PBEsol ΔSCF on r2SCAN+rVV10 geometries run on β-Si3N4(0001) with 6.0 Si-H and 6.0 NH per nm², surface N atom (bonded to 3 Si; level with the surface's top heavy atom; one of 3 alike) (remark: its lab check passed, but had no case like this) finished: N 1s ionization potential (IP, relative to vacuum, aligned to one experimental line) = 401.59 eV, N 1s core-level shift with respect to the substrate line = -0.03 eV
PBEsol ΔSCF on r2SCAN+rVV10 geometries run on α-cristobalite SiO2(101) surface with 4.9 single silanol groups per nm², N atom (in C9H22N3, which has no bond to the surface; bonded to 3 C) of reacted N,N'-diisopropyl-N'',N''-dimethylguanidine (turned into C9H22N3 (with H from the slab, with no bond to the surface)), θ = 0.61 nm⁻² (remark: its lab check passed, but had no case like this; other products may be lower) finished: N 1s binding energy (referenced to the vacuum level of the adsorbate-free surface, calibrated to one measured line) = 406.10 eV